Computed values

[r²SCAN] Pt6TlGa5 [P-62m, no. 189]: modulus of rigidity (G) = 39 GPa, elastic modulus = 108 GPa
[r²SCAN] BaZr4Ru2Bi2 [P4/mmm]: modulus of rigidity (G) = 25 GPa, elastic modulus = 66 GPa
[r²SCAN] B6O3N4 [P31m, no. 157]: modulus of rigidity (G) = 71 GPa, elastic modulus = 172 GPa
[r²SCAN+rVV10] CsBiTeS [P2_1/c, no. 14]: modulus of rigidity (G) = 13 GPa, elastic modulus = 33 GPa